Calculated properties

compound	symmetry	case	theory	remark	result
O interstitial in an amorphous In-Ga mixed oxide (In:Ga = 2:1 by moles of metal)	-	at a site where it rests at charge 0 as a peroxide ion, with O bonded to In at 2.26 Å, In at 2.35 Å, and O bonded to Ga at 1.93 Å, In at 2.21 Å, In at 2.40 Å, Fermi level at the conduction band minimum, against ½O2	hybrid DFT (HSE06)	a learned potential made the glass; not checked against measurements, and a related check on crystals missed; one site in one model	formation energy in charge state 0 1.25 eV
gaseous ZnMe(OPh)	-	name: methyl(phenoxo)zinc	ωB97X-D3(BJ)	-	Zn–C distance (center to ligand) 1.922 Å; zinc–oxygen distance 1.795 Å; C-Zn-O bond angle 176 degrees
SiClCH₃* dissociation into SiCH₃* and Cl* on the Si-terminated C49-TiSi₂(021) surface (a < c < b)	-	-	r²SCAN+rVV10//rev-vdW-DF2	not checked against measurements	ΔE of reaction with adsorbates at infinite separation -0.67 eV
a-HfO₂ (6.7 OH/nm²)	-	reaction [C2H5S]* + Hf(NMe2)4 → NMe2* + [C2H5S]Hf(NMe2)3 (Hf(NMe2)4 = tetrakis(dimethylamido)hafnium) at a full inhibitor layer of ethanethiol (bound by EtSH + OH* → C2H5S* + H2O; 3.3 per nm²), less one molecule per cell,, 1.19 nm² surface unit cell	ωB97M-V//r²SCAN+rVV10	not checked against measurements; an unconfirmed saddle; one patch of a glass that a learned potential made	TS energy relative to separated reactants -0.74 eV; activation energy from the adsorbed state 0.60 eV
H-covered Ru(0001) (1 ML, fcc sites)	-	reaction aniline → C6H6N* + H* (by C-H scission), cell footprint 1.01 nm², gas pressure set to 10 Pa	transition-state theory on r²SCAN+rVV10	this method missed its lab check on sticking probabilities; with estimated vibrations	log10 of the prefactor of the reaction from the adsorbed state in s⁻¹ at 250 °C 12.6; lg(k/s⁻¹) for the reaction starting from the adsorbed state, 250 °C -7.4
gas-phase reaction SnMe3(Me-amd) → SnMe2(Me-amd) + Me	-	Me-amd: N,N'-dimethylacetamidinato	a collision-limit estimate on CCSD(T)//PBE0-D3(BJ)	not checked against measurements	upper-bound log10 k(p→∞) at 200 °C, with k in s⁻¹ -12.5; upper-bound log10 k(p→∞) at 300 °C, with k in s⁻¹ -7.0; upper-bound log10 k(p→∞) at 400 °C, with k in s⁻¹ -3.1
L10 TiAl(111) with one adsorbed F atom per cell	-	surface cell area 111 Å²	LAK + Boltzmann transport	the same calculation in r2SCAN missed its lab check on pure metals	diffusivity of surface scattering, 1 - p (0 if perfectly specular) 0.831; resistivity size-effect coefficient per surface, Δρ × t, thick-film limit, average over current directions 15.14 μΩ cm nm; excess resistivity × film thickness per surface, thick-film limit, for current flow along [1-10] 11.71 μΩ cm nm; excess resistivity × film thickness per surface, thick-film limit, for current flow along [11-2] 18.56 μΩ cm nm; σ_diff per defect 2.6 Å²; Δ(ρt) relative to the clean surface, per defect per nm² 0.47 μΩ cm nm
O vacancy near the interface of HfO₂ on SiO₂ on Si(001)	-	first SiO₂/a-HfO₂ interface (no. 2), 1.6 Å inside the HfO₂, site coordination 3 Hf	hybrid DFT (HSE06)	one site in one model; one charge is only metastable; the glass itself may hold the carrier; the defect moves or rebonds away from this site; this method missed its lab check; includes rebonding	energy level above the valence band of silicon for a vertical change of charge state from -1 to 0 0.39 eV; ΔQ (0/-1) 17.0 amu^½ Å
AlH₃Cl on the Al-terminated (110) surface of Al₃Ta	-	-	rev-vdW-DF2	-	net QTAIM charge on the adsorbate -1.49 e; adsorption-induced work function shift Δφ for a surface area of 1.4 nm² per adsorbate 0.33 eV; top harmonic vibrational frequency of the adsorbed species 1306 cm⁻¹
NHN* on N/Ti-terminated TiN(100)	-	-	RPBE//rev-vdW-DF2	the same calculation in rev-vdW-DF2 missed its lab check	formation energy (reference species: NH₃(g), H₂(g)) 2.50 eV
fluorinated rutile SnO2(110), with 4.7 terminal F and 4.7 bridging F per nm², after adsorbing 3.1 HF per nm²	-	1.29 nm² cell	HSE06//r²SCAN+rVV10	a rebuilt layer, which a real surface needn't reach; sensitive to the slab's thickness	ΔE_vac vs. the unmodified surface (referenced to the potential deep in the slab) -0.08 eV
single gas-phase pair of neutral Ar and Sn atoms	-	lowest state found, referenced to the free atoms	scalar-relativistic Hartree-Fock	not checked against measurements	interatomic potential energy U(r) at r = 0.25 Å 9408.8 eV; interatomic potential energy U(r) at r = 0.3 Å 6290.1 eV; interatomic potential energy U(r) at r = 0.35 Å 4262.7 eV; interatomic potential energy U(r) at r = 0.4 Å 2996.7 eV; interatomic potential energy U(r) at r = 0.45 Å 2178.3 eV; interatomic potential energy U(r) at r = 0.5 Å 1629.1 eV
amorphous mixed oxide of indium, gallium and zinc in the atomic proportions 10:1:1	-	O atom (neighbours In at 2.15 Å (which has 3 O), In at 2.17 Å (5 O), In at 2.19 Å (5 O), In at 2.37 Å (6 O); 2.45 Å from the defect) at an O vacancy (charge 0; the missing O was bonded to 3 In; nearest metals In at 1.5 Å, In at 1.9 Å, In at 2.6 Å, In at 3.0 Å and In at 3.5 Å)	r²SCAN with half a core hole	such values missed their lab check; a learned potential made the glass	O K-edge absorption onset shift relative to the same atom without the defect -0.31 eV; O K-edge NEXAFS centroid shift referenced to the same atom without the defect -0.74 eV
cubic zinc sulfide	F-43m, #216	glide on (111) with slip vector 1/2[1-10], shuffle plane, p-type with a carrier density of 2×10²⁰ cm⁻³	DFT (r2SCAN)	not checked against measurements	unstable SFE with both in-plane and out-of-plane relaxation 849 mJ/m²; position of the unstable stacking fault as a fraction of the slip vector (normal and lateral relaxation) 0.5
the reaction SiH3OC(CH3)(CHC(CH3)(O))* → SiH2OC(CH3)(CHC(CH3)(O))* + H* on Ru/Si-terminated CsCl-type RuSi(110)	-	-	optB88-vdW//rev-vdW-DF2	the same calculation in rev-vdW-DF2 missed its lab check; it probably has a faster way to split	Ea,app (from the gas-phase reactant) -1.79 eV
bare α-Al₂O₃(0001) slab	-	ordered monolayer of the amine C6H7N (R-NH2 → RNH2*, R = phenyl), 2.56 molecules/nm², 1 per cell	BEEF-vdW on rev-vdW-DF2 geometries	not checked against measurements	energy change per molecule on reaction of the gas with the uncoated surface (negative if energy is released) -1.53 eV
Ir(111) with a quarter monolayer of O adsorbed at fcc hollows in a (2×2) pattern	-	F atom (bonded to Ir of the surface; accepting an H bond from O) of reacted HF (split into F (on Ir) and H (on O)), areal coverage of 0.98 per square nanometer	RPBE ΔSCF on r²SCAN+rVV10 geometries	its lab check passed, but had no case like this; other products may be lower	F 1s XPS peak position on a Fermi-referenced binding-energy scale calibrated with one measured line 682.53 eV
Heusler Ni₂ZrIn	Fm-3m, #225	-	r²SCAN + Boltzmann transport with electron-phonon scattering	this method missed its lab check	ρph(295 K) 48.1 uOhm cm; carrier mean free path of the electrons at 295 K, as the ρλ product over the electron-phonon resistivity 2.21 nm
elementary step cyclo[CH₂CH₂CH₂CH₂CH₂CH₂CH₂CH₂]* → cyclo[CH₂CH₂CH₂CH₂CH₂CH₂CH₂CH]* + H* on the Rh(211) surface	-	-	harmonic transition-state theory on rev-vdW-DF2	this method missed its lab check on barriers	log10 k_fwd (s⁻¹) at 200 °C 9.1; log10 k_fwd (s⁻¹) at 300 °C 9.7; log10 k_fwd (s⁻¹) at 400 °C 10.2; log₁₀(k_−1/s⁻¹), reverse step, per site with θ = 1 for each reacting adsorbate, T = 300 °C 7.1; log10 of the reactive sticking probability at 300 °C 0.0
In-Zn-O in the amorphous phase (In:Zn at. ratio 5:1)	-	O atom (bonded to 4 In; 2.64 Å from the defect) at interstitial H (charge -1; as H on metal; nearest metals In at 1.9 Å, In at 2.0 Å, In at 2.7 Å, In at 2.9 Å and In at 3.4 Å)	HSE06 on r²SCAN geometries	such values missed their lab check; a learned potential made the glass; usually not the lowest form at this charge; includes a lasting rearrangement of the glass	oxygen-17 quadrupolar coupling C_Q -3.09 MHz
Fd-3m Ge with [Ga_Ge] = 1.4×10²¹ cm⁻³ (3.12% of lattice sites)	-	periodic neutral impurities, r2SCAN lattice of the undoped host, spin-orbit coupling neglected, conduction band minimum taken at the L point	DFT (r2SCAN)	the same calculation in HSE06 missed its lab check; the band edge that is followed isn't the host's outermost in this method	calculated band gap change of the undoped host at the same hole concentration in a jellium background 0.015 eV
amorphous InGaZnO₄ generated with a cooling rate of 270 K/ps	-	O atom (bonded to 3 In and 1 Zn; 2.95 Å from the defect) at an O vacancy (charge +2; the missing O was bonded to 1 In and 3 Zn; nearest metals Zn at 1.9 Å, Zn at 2.1 Å, In at 2.6 Å, Zn at 2.9 Å and Ga at 3.3 Å)	HSE06 on r²SCAN geometries	such values missed their lab check; a learned potential made the glass; includes a lasting rearrangement of the glass	oxygen-17 quadrupolar coupling C_Q -2.14 MHz
polar orthorhombic (Pca21) Hf₀.₅Zr₀.₅O₂ with Sc on 12.5% of the cation sites and Ta on 12.5% of the cation sites	-	zero stress, one Hf₁₂Zr₁₂Sc₄Ta₄O₆₄ special quasirandom structure (SQS)	r²SCAN+rVV10	-	ECN of Ta 6.6; mean bond distance of Ta to its bonded neighbours 2.042 Å; ECN of O 3.4; mean bond distance of O to its bonded neighbours 2.121 Å
gas-phase dissociation GaMe2(O2CH) → GaMe2 + O2CH	-	-	r²SCAN-D4//ωB97X-D3(BJ)	not checked against measurements	dissociation energy at 0 K 4.78 eV
α-quartz silica	P3₂21, #154	N–H complex (N_O–Hᵢ), charge +1, C1 symmetry, atom: the defect's N, with 1 H and 2 Si as neighbours	DFT (r2SCAN)	-	on-site force constant along the stiffest axis (all other atoms fixed) 48.9 eV/Å²; intermediate principal value of the onsite force-constant tensor Φii (all other atoms clamped) 34.7 eV/Å²; self-force constant along the softest principal axis with the rest of the lattice frozen 9.08 eV/Å²
C on Te's site in free-standing monolayer 2H-WTe2	-	-	r²SCAN+rVV10	such values missed their lab check	E(−/0) - E_VBM 0.88 eV; E_CBM - E(−/0) 0.30 eV; ε(0/-1) − E_vac -4.00 eV; E(2−/−) - E_VBM 1.60 eV; E_CBM - E(2−/−) -0.42 eV; ε(-1/-2) − E_vac -3.28 eV
bcc tantalum	-	Ru–vacancy pair moving on the Ta sublattice, path: the lowest for long-range travel	RPBE	the same calculation in PBEsol missed its lab check	migration volume (positive if pressure raises the barrier) 2.0 Å3; rate of change of the diffusion barrier with equibiaxial tensile strain in the (110) plane, lowest value over orientations -34 meV/%; dE_m/dε for in-plane biaxial strain, (110) plane (ε > 0 in tension, max. over orientations) -12 meV/%; slope of the hopping barrier versus tensile strain for uniaxial loading along [100] -6 meV/%
gas-phase reaction Si(NHtBu)(OMe)3 → Si(NH2)(OMe)3 + Me2C=CH2	-	-	PBE0-D3(BJ)	-	absolute value of the TS imaginary frequency 1731 cm⁻¹; RTS(C-H) for bond breaking 1.284 Å; RTS(N-C) for bond breaking 2.227 Å; interatomic distance between nitrogen and hydrogen in the transition state, for the bond that forms 1.474 Å
clean NiSi(010) slab (Miller indices referred to the Pnma cell with b shortest)	-	Cl atom (in C2H6ClSi; bonded to Si, and to Ni of the surface) of reacted SiMe2Cl2 (split into C2H6ClSi (on Ni and Si) and Cl (on Si)), areal coverage of 0.89 per square nanometer	RPBE ΔSCF on r²SCAN+rVV10 geometries	not checked against measurements; the thin slab distorts; the surface is metastable, as it has a lower form; other products may be lower	core-level Cl 2p3/2 binding-energy shift (relative to Cl bonded to Si in gaseous SiMe2Cl2, after adding the adsorbate-free surface's work function) -1.80 eV
gaseous Sn(SiH3)4	-	name: tetrakis(silyl)tin	ωB97M-V without VV10//ωB97X-D3(BJ)	not checked against measurements	isotropic static electronic polarizability 25.6 Å3
wurtzite AlN alloyed with Sc at 33.3% of the cation sites	-	(0001) film, -1% biaxial strain, one Al₃₂Sc₁₆N₄₈ SQS	r²SCAN+rVV10	not checked against measurements	cell length a 3.229 Å; lattice constant c 5.058 Å
gas-phase DEA reaction AlOI + e⁻ → AlI + O⁻	-	-	B2GP-PLYP-D3(BJ)//ωB97X-D3(BJ)	not checked against measurements	thermochemical threshold Eth(0 K) 3.11 eV